## monoclinic ordered Hf0.5Zr0.5O2 in Pc, (1,1) superlattice
PET-OMAD-S+D3(BJ) (machine-learned potential) results
volume: 10.9 Å³ per atom

## TiSSe, freestanding sheet, 2L, θ = 180°, Se atop Se
PBE+D3(BJ) results
lattice constant a: 3.420 Å
mean distance to the nearest neighbour: 2.453 Å
height between the outermost atoms: 8.893 Å
spacing of the two layers' centres: 5.893 Å

## rhombohedral InGaSbBi in R3m, (4,4) superlattice
PBE+D3 results
density of states within about 0.4 eV of the Fermi level: 0.109 states/eV per atom

## orthorhombic CrNF in Cmmm
HSE06 hybrid DFT results
largest spin moment on one atom: 2.736 μB